{"formula": "ordered Mg0.5Hg0.5Se", "sg": "I-42d, #122", "case": "[001] axis strained uniaxially by +1%", "xc": "HSE06", "remark": "without LO-TO splitting", "maximum zone-center phonon frequency (no LO-TO splitting) [cm-1]": 286}
{"formula": "lithium calcium silver fluoride (LiCa2AgF6)", "sg": "R3, #146", "xc": "PBEsol", "lowest optical-branch frequency at the BZ center (negative for an imaginary mode) [cm-1]": 54.41, "orientationally averaged electronic relative permittivity εr,∞": 2.418, "directionally averaged long-wavelength refractive index": 1.555, "birefringence Δn (ne − no)": -0.008}
{"formula": "AlB2-type scandium diboride", "case": "(0001) in-plane biaxial strain of +1.6%", "xc": "PBEsol", "strain component in the direction normal to (0001) [%]": -0.590}
{"formula": "Rh2Ni3", "sg": "Immm", "case": "-0.5% biaxial strain in the (100) plane", "xc": "LDA", "magnetization M [μ_B/atom]": 0.00}
{"formula": "Hf3TeSe", "sg": "Cmcm", "xc": "HSE06+D3(BJ)", "cell volume per atom [Å³ per atom]": 21.6}
{"formula": "intermetallic CaMnSn", "sg": "P4/nmm, #129", "xc": "PBEsol+DMFT", "remark": "not the ground state", "maximum long-time d-shell magnetic moment in the paramagnetic phase [μ_B]": 3.759, "maximum instantaneous local moment of a d shell [μ_B]": 3.853}
{"formula": "sodium lithium telluride (NaLiTe)", "sg": "P4/nmm, #129", "xc": "mBEEF", "hole effective mass (harmonic mean over directions) [m₀]": 0.564}
{"formula": "Ga4NAs3", "sg": "Amm2, #38", "xc": "r2SCAN", "remark": "without LO-TO splitting", "maximum zone-center phonon frequency (no LO-TO splitting) [cm-1]": 485}
{"formula": "intermetallic Ag4IrCu", "sg": "I422, #97", "xc": "HSE06", "formation energy [eV atom⁻¹]": 0.37}
{"formula": "TiWC2", "sg": "R3m", "xc": "PBEsol", "bulk modulus K [GPa]": 330}
{"formula": "ZnHg5S2Te4", "sg": "P3m1, #156", "xc": "Stillinger-Weber (force field)", "polycrystalline shear modulus in the Voigt-Reuss-Hill approximation [GPa]": 16.80, "E_VRH [GPa]": 45.34, "elastic stiffness coefficient c11 [GPa]": 72.03, "elastic stiffness coefficient c12 [GPa]": 38.39, "elastic stiffness coefficient c13 [GPa]": 37.23, "elastic stiffness coefficient c33 [GPa]": 81.37}
{"formula": "Be2Si2P3Sb", "sg": "C2", "xc": "r2SCAN", "electron effective mass m* [m₀]": 0.29}